- interstitial O in amorphous In-Ga oxide (In:Ga = 1:5), at a site where it rests at charge 0 as a peroxide ion, with O bonded to Ga at 1.97 Å, Ga at 2.01 Å, and O bonded to Ga at 1.95 Å, In at 2.23 Å: DD-PBE0 (remark: a learned potential made the glass; not checked against measurements, and a related check on crystals missed; a single hole may be bound too weakly; one site in one model) trap depth Ec − Et (0/-) 1.04 eV, trap depth Ec − Et (-/2-) 2.09 eV, trap level Et − Ev (0/-) 3.34 eV, trap level Et − Ev (-/2-) 2.29 eV
- amorphous In-Ga-Zn oxide (In:Ga:Zn = 4:2:3), In atom (bonded to 6 O at 2.15 to 2.27 Å), defect-free, quenched sample 1: DFT (r2SCAN) (remark: such values missed their lab check, which had only other elements; a learned potential made the glass) QCC C_Q for In-115 -134 MHz, ηQ 0.64
- amorphous Ta2O5 with 4.7 OH per nm², carrying the product of O-H* + MoO2Cl2 → O-MoO2Cl* + HCl, H2 adsorbed, 1.27 nm² cell: r²SCAN+rVV10 (remark: one patch of a glass that a learned potential made; the precursor's own reaction is doubtful; the reference surface relaxed to a lower form; the slab has a lower form) adsorption-induced change in cell dipole moment, positive with the positive end outward -0.01 e Å, ΔZPE for adsorption 0.07 eV, molar entropy of adsorption (harmonic) at 250 °C and 1 bar -76 J/(mol K)
- Ge-doped 4H-SiC (P6₃mc, 1.56% of Si sites substituted, 7.6×10²⁰ cm⁻³), periodic array of neutral dopants, site beside 4 C (hexagonal), at the undoped r2SCAN lattice, site symmetry 3m, no spin-orbit coupling: LAK on r²SCAN geometries (remark: not checked against measurements; another form is close in energy, and other methods may prefer it) number of delocalized host-band carriers per dopant atom 0.00